Computed values

crystal, space group, system, functional, remark, p-projected spin magnetization within the atom's PAW sphere [electrons]
anatase O2Ti, -, "Cr-for-Ti substitution, charge +2, spin 1, about Cs symmetry, nucleus: O with 3 Ti at 1.92 to 1.99 Å, 4.35 Å from the atom with the most spin, mean of 2 alike", HSE06, "a lower, rearranged state exists; the ground state is unsure", 0.025
tetragonal SrTiO3, I4/mcm, "Co on Ti's site, charge -1, spin 2, about C1 symmetry, nucleus: O with 1 Co at 1.85 Å, 1 Ti at 2.05 Å and 3 Sr at 2.64 to 2.78 Å, 1.85 Å from the atom with the most spin", HSE06, the ground state is unsure; some of the distortion may be the host's own, 0.224
monoclinic ZrO2, P21/c, "Nb on Zr's site next to Sc on Zr's site, charge +1, spin 1/2, about C1 symmetry, nucleus: O with 2 Zr at 2.05 Å and 1 Sc at 2.14 Å, 2.7 Å from the atom with the most spin", HSE06, "a lower, rearranged state exists", 0.039
α-Al2O3, R-3c, "Mg on Al's site next to Mg on Al's site, charge -1, spin 1/2, about C1 symmetry, nucleus: O with 3 Al at 1.84 to 1.92 Å and 1 Mg at 2.13 Å, 2.55 Å from the atom with the most spin", HSE06, -, 0.044
monoclinic HfO2, -, "Tc-for-Hf substitution, charge +2, spin 1/2, about C1 symmetry, nucleus: O with 1 Tc at 1.86 Å and 2 Hf at 2.23 to 2.27 Å, 1.86 Å from the atom with the most spin", HSE06, -, 0.041
wurtzite ZnO, P63mc, "Ag on Zn's site next to S on O's site, charge 0, spin 1/2, about C3v symmetry, nucleus: O with 4 Zn at 2.01 to 2.02 Å, 2.67 Å from the atom with the most spin", HSE06, -, 0.025
wurtzite GaN, -, "Zn-for-Ga substitution complexed with a Li-for-Ga substitution, charge -1, spin 1, about Cs symmetry, nucleus: N with 3 Ga at 1.95 Å and 1 Li at 2.28 Å, with the most spin", HSE06, -, 0.510
bixbyite In2O3, -, "Tc-for-In substitution, charge +2, spin 1, on the In site with 6 O at a mean 2.19 Å, about C2 symmetry, nucleus: O with 1 Tc at 1.92 Å and 3 In at 2.31 to 2.36 Å, 1.92 Å from the atom with the most spin, mean of 2 alike", HSE06, -, 0.053
wurtzite AlN, P6_3mc, "S-for-N substitution complexed with a Li-for-Al substitution, charge 0, spin 1/2, about Cs symmetry, nucleus: N with 3 Al at 1.89 to 1.90 Å and 1 Li at 2.21 Å, with the most spin", HSE06, -, 0.492
beta-Ga2O3, -, "Ti-for-Ga substitution complexed with a Si-for-Ga substitution, charge +1, spin 1/2, on the Ga site with 4 O at a mean 1.84 Å and the Ga site with 6 O at a mean 2.00 Å, about Cs symmetry, nucleus: O with 2 Ga at 1.85 Å and 1 Ti at 1.96 Å, 1.96 Å from the atom with the most spin", HSE06, -, -0.009
hexagonal La2O3, P-3m1, "Sn on La's site, charge -2, spin 1/2, about C1 symmetry, nucleus: O with 4 La at 2.34 to 2.58 Å, 3.46 Å from the atom with the most spin", HSE06, this charge is never the stable one, 0.020
cubic O3Y2, Ia-3, "vacancy on the O sublattice complexed with a Ca-for-Y substitution, charge 0, spin 1/2, on the Y site with 6 O at a mean 2.28 Å, about C1 symmetry, nucleus: O with 4 Y at 2.26 to 2.33 Å, 2.3 Å from the atom with the most spin", HSE06, -, 0.007